DFT results

crystal; symmetry; method; result
TiS₃; No. 11; r2SCAN; "conduction-band density of states effective mass 1.19 mₑ; hole density-of-states effective mass 1.56 mₑ; minimum energy separation to the next conduction band for states near the CBM 0.34 eV; smallest principal value of the conduction-band effective mass tensor 0.42 mₑ; maximum directional electron effective mass 2.92 mₑ; energy separation between the CBM and the opposite-spin conduction band edge 0.00 eV"
Zn2PN3; Cmc21; r²SCAN, without spin-orbit coupling, at 300 K; "conduction-band density of states effective mass 0.33 mₑ; hole density-of-states effective mass 1.58 mₑ"
BiWSbO₆; No. 5; r²SCAN+rVV10; "conduction-band density of states effective mass 2.88 mₑ; hole density-of-states effective mass 4.14 mₑ; minimum energy separation to the next conduction band for states near the CBM 0.94 eV; smallest principal value of the conduction-band effective mass tensor 0.67 mₑ; maximum directional electron effective mass 23.82 mₑ; energy separation between the CBM and the opposite-spin conduction band edge 0.00 eV"
Tl₂HgSiSe₄; No. 121; r²SCAN+rVV10, without spin-orbit coupling, at 300 K; "conduction-band density of states effective mass 0.53 mₑ; hole density-of-states effective mass 1.28 mₑ"